Crystal  Symmetry  Theory  Minimum nearest-neighbour distance for Ga [angstrom]
ordered Ga0.5Al0.5N  Cm  PBE  1.956